DFT results

r2SCAN+rVV10 run on Ta2Ru3Pd3 in Pmmm, Zn substituting for Pd (next to 2 Pd, 6 Ru and 4 Ta), 1 in 12 finished: ΔE_sub = 0.1 eV
PET-MAD-S 1.6 (machine-learned potential) run on LaRhPdGa2 in I-4m2, Ag substituting for Pd, 1 in 5 (remark: doubtful: it relaxed to a cell whose proportions differ from the given one's by over 8%) finished: ΔE_sub = 1.2 eV
rMS-RPBEl run on Hf2TlC MAX phase, Sn_Tl defect, 1 out of 8 (remark: doubtful: it includes the strain energy of another functional's geometry) finished: ΔE_sub = -0.7 eV
HSE06 run on IrNiGe2Si2 in R-3m, #166, As_Ge defect, 1 out of 8 finished: ΔE_sub = 0.0 eV
SCAN run on plattnerite (PbO2), Nb_Pb defect, 1 out of 8 (remark: doubtful: it includes the strain energy of another functional's geometry) finished: ΔE_sub = -6.5 eV
PBEsol run on GaAl2C in P63/mmc, #194, Cd_Al defect, 1 out of 36 finished: ΔE_sub = 2.4 eV
MACE-MPA-0 (machine-learned potential) run on TaNi6Zn in P4/mmm, #123, W_Ta defect, 1 out of 4 finished: ΔE_sub = 1.1 eV
PET-OMAD-S (machine-learned potential) run on InGa5P6 in R3, #146, Cd_In defect, 1 out of 4 finished: ΔE_sub = 0.7 eV